DFT results

With DFT (r2SCAN), we obtain for a neutral P vacancy (site 1 of 2) in K₂P₃ (No. 70) (calculated in a cell of 40 atoms) a mean outward shift of the defect site's first shell of neighbours of -0.787 Å and a largest shift of a host atom of 0.860 Å.